Computed values

compound, symmetry, system, functional, remark, result
MoO₂Cl₂, "Cc, #9", "V(Cl)× defect (site 2 of 2), simulation box of 30 atoms", DFT (r2SCAN), -, M_tot per cell 1 μB
Mg3Y3Pt2Al, P-62m, "(10-10) surface, 12.9 Å film", HISS+SOC, -, vacuum work function 3.20 eV
Nb2TiSe6, C2/m, -, DFT-LDA, -, density of states N(E) averaged over approximately E_F ± 0.2 eV 0.599 states/eV per atom
α-Si3N4, P31c, "Se substituting for Si (site 1 of 2), 1 in 12", DFT-LDA, doubtful: it includes the strain energy of another functional's geometry, energy of substitution 7.66 eV
La₂CoPdC, "P4/mmm, #123", "Ag(Pd) defect, 1 in every 6 substituted", DFT (PBEsol), -, energy of substitution 0.74 eV
La₈Ru₃Pt₂, "P1̄, #2", "Pt(Ru)× defect (6-fold site), simulation box of 26 atoms", HISS, -, density of states N(E) averaged over approximately E_F ± 0.4 eV 0.562 states/eV per atom
ZrTiAs, I4/mmm, "(100) surface, 7.5 Å film", DFT-LDA, -, density of states N(E) averaged over approximately E_F ± 0.2 eV 1.097 states/eV per atom
Ba₂Pt₂Al (101̄0) surface, "R3̄m, #166", 3.8 Å thick layer, DFT (PBEsol), -, mean nearest-neighbour (NN) spacing 2.672 Å; closest atom–atom distance 2.432 Å
LiCuIn₄As₂S₄, "Pmn2₁, #31", -, DFT (PBEsol), -, V/N 23.6 Å3/atom
GeTiTe₃, -, "I(Te) defect in a sheet, 1 in every 24 substituted", DFT (PBEsol), -, vacuum work function 4.48 eV
Pt₂Pd₂Sn (110) surface, "C2/m, #12", 10.2 Å thick layer, DFT (r2SCAN), -, density of states N(E) averaged over approximately E_F ± 0.2 eV 0.706 states/eV per atom
PtSbSe (001) surface, "P2₁3, #198", 12.7 Å thick layer, DFT (PBEsol), -, surface formation energy 0.52 J m⁻²
Ag₂HgSiS₂Se₂, "C2, #5", "Sb(Se) defect, 1 in every 8 substituted", hybrid DFT (HSE06), "doubtful: a missing or small moment may come from starting with too little spin, or none", theoretical maximum gap around the Fermi energy 0.320 eV; theoretical gap between the highest occupied and lowest unoccupied levels 0.000 eV; M_tot per cell 0.000 μB; largest single-site spin moment (m_max) 0.000 μB
ScSbSe, "P4/nmm, #129", -, DFT-LDA, doubtful: it includes the strain energy of another functional's geometry, formation energy per atom -1.17 eV atom⁻¹
Ta₂TiNb₁₂, "I4/m, #87", -, HSE03, -, density of states N(E) averaged over approximately E_F ± 0.4 eV 1.242 states/eV per atom; mixing enthalpy with respect to I4/m TiNb₄ and I4/m TaNb₄ 0.448 meV/atom
RuAl2, I4/mmm, "Nb substituting for Al, 1 in 18", hybrid DFT (HSE06), doubtful, M_tot per cell 0.250 μB; largest single-site spin moment (m_max) 0.092 μB
La₈Si₅As, "I4̄, #82", "V(La)× defect (site 2 of 2), simulation box of 28 atoms", WC, "doubtful: the average over energy may be far from the value at the Fermi level itself, and can even change the other way", density of states N(E) averaged over approximately E_F ± 0.4 eV 0.688 states/eV per atom
Fr₄OCl₂ (100) surface, "I4/mmm, #139", 11.6 Å thick layer, DFT (r2SCAN), -, theoretical minimum direct band gap 0.979 eV
Ba2InSbO6, Fm-3m, "Ge substituting for In, 1 in 4", DFT (r2SCAN), -, theoretical maximum gap around the Fermi energy 0.890 eV; theoretical gap between the highest occupied and lowest unoccupied levels 0.000 eV
CaAl₂O₄, "P2₁/m, #11", "Sc(Ca) defect, 1 in every 4 substituted", PET-OMat-S (machine-learned potential), -, energy of substitution 1.45 eV
Sr2SbBr, I41/amd, "(100) surface, 9.7 Å film", HISS+SOC, -, theoretical minimum direct band gap 1.800 eV
ZnCN₂, "I4̄2d, #122", -, EV93, -, theoretical minimum direct band gap 4.386 eV
Ba₃SiO₅, "I4/mcm, #140", "Br(O) defect (next to 6 Ba), 1 in every 20 substituted", DFT (r2SCAN), "doubtful: the moment doesn't fit the electron count, so bands are partly filled on this k-mesh", M_tot per cell 0.795 μB; largest single-site spin moment (m_max) 0.031 μB
CsAg₃Se₂ (100) surface, "C2/m, #12", 7.6 Å thick layer, hybrid DFT (HSE06), -, mean nearest-neighbour (NN) spacing 2.791 Å; vertical distance between the film's topmost and bottommost nuclei 5.543 Å; closest atom–atom distance 2.582 Å